formula	case	functional	remark	result
unsupported 6-cation-layer (100) slab cleaved from ferroelectric o-ZrO₂ (Pca21)	polar axis c, with 3 H2O taken up on each face per 26 Å² cell	r2SCAN+rVV10	not checked against measurements; some molecules are loosely bound and turn easily; sensitive to the arrangement of H; the k-mesh can miss a band edge	ionisation potential referenced to the higher of the two faces' vacuum levels 6.70 eV; IP (surface with the lower vacuum level) 6.66 eV; EA (higher-vacuum-level surface) 2.14 eV; electron affinity χ at the face with the lower vacuum level 2.10 eV; calculated bandgap (counting any surface states) 4.6 eV
unsupported 8-cation-layer (101) slab cleaved from ferroelectric o-Hf₀.₅Zr₀.₅O₂ (Pca21)	polar axis c, Hf and Zr in alternate planes, with 1 × (O replaced by 2 F) on each face per 37 Å² cell	one-shot HSE06 on r2SCAN+rVV10 orbitals and geometries	this method missed its lab check; it may have no barrier to the lower form; only metastable; the k-mesh can miss a band edge	bulk-referenced ionization potential of the positively polarized surface 8.25 eV; ionization energy from the bulk VBM at the negative polar surface 10.11 eV
m-HfO₂ (010) slab in vacuum (P21/c, 6 cation layers)	with 1 × (O added as a peroxide) on each face per 26 Å² cell	r2SCAN+rVV10	not checked against measurements; the k-mesh can miss a band edge	ionization energy averaged over both surfaces 8.12 eV; E_vac − E_CBM averaged over both faces 3.81 eV; calculated bandgap (counting any surface states) 4.3 eV
free-standing θ-Al₂O₃(001) slab (C2/m) with 5 cation layers	indexed on a 11.8 × 2.9 × 5.6 Å cell, bare	r2SCAN+rVV10	the same calculation in HSE06 missed its lab check; the k-mesh can miss a band edge	ionisation energy I from bulk Ev at the face with higher E_vac 8.55 eV; ionization energy from the bulk VBM at the surface with the lower vacuum level 8.21 eV
free-standing rutile (P42/mnm) TiO₂(110) slab with 4 cation layers	2×1 cell, with 2 HF taken up on each face per 38 Å² cell	one-shot HSE06 on r2SCAN+rVV10 orbitals and geometries	not checked against measurements; sensitive to the arrangement of H; the k-mesh can miss a band edge	ionization energy averaged over both surfaces 8.06 eV
cubic ZnO (110) slab model (rock salt, Fm-3m, 12 cation layers, no substrate)	bare	one-shot HSE06 on r2SCAN+rVV10 orbitals and geometries	this method missed its lab check; the k-mesh can miss a band edge	E_vac − E_VBM(bulk) averaged over both surfaces 6.67 eV